Calculated properties

* KMnGa3 (Pm-3m): PBEsol+DMFT at 600 K with a fixed double counting, paramagnetic DMFT gap in the paramagnetic phase 0.0 eV, DMFT quasiparticle mass enhancement m*/mb 1.94, linear specific-heat coefficient γ (DMFT, per f.u.) 21.8 mJ/(mol K²), instantaneous on-site magnetic moment m_inst (DMFT) 2.09 Bohr magnetons, long-lived local magnetic moment (DMFT) 0.81 Bohr magnetons
* Rh3WO8 (P2): GGA-PBEsol ΔEf -1.25 eV atom⁻¹